DFT results

1. Zr3Al3N (Fd-3m): r²SCAN formation energy -0.9 eV/atom
2. Hf3GeO8 (P-43m): r²SCAN formation energy -3.3 eV/atom
3. AgTi3Se6 (P-31m): HSEsol formation energy -1.1 eV/atom
4. Li2Mg3Ge2Se8 (P-4): r²SCAN formation energy -1.0 eV/atom
5. LiHgCdInS4 (P2/m): HSE06+D3 formation energy -0.7 eV/atom
6. Mg3AsI3 (P-3m1): r²SCAN formation energy -1.1 eV/atom
7. TiSi39C40 (Pm): OFR2 formation energy -0.2 eV/atom
8. TiCuSi (P-62m): r²SCAN formation energy -0.5 eV/atom
9. Mn2Co3IrSi2 (Pn-3m): r²SCAN formation energy -0.5 eV/atom
10. MgAl3SnN5 (P21): r²SCAN formation energy -1.1 eV/atom
11. Sr2SnSe3 (C2/c): r²SCAN formation energy -1.7 eV/atom
12. Cu4SiS4 (Pnma): r²SCAN formation energy -0.4 eV/atom